Calculated properties

r²SCAN gives Lu4AsS3 (I4/mmm) a resistivity times mean free path along worst axis of 14.2 ×10⁻¹⁶ Ω m². r²SCAN gives La₅Rh₂Ag₂ (No. 64) a resistivity times mean free path along worst axis of 29.5 ×10⁻¹⁶ Ω m². r²SCAN gives Y3FeAl3Ge2 (P-62m) a resistivity times mean free path along worst axis of 998 ×10⁻¹⁶ Ω m². r²SCAN predicts that Mg6Rh5Sn (Immm) has a resistivity times mean free path along worst axis of 27.0 ×10⁻¹⁶ Ω m².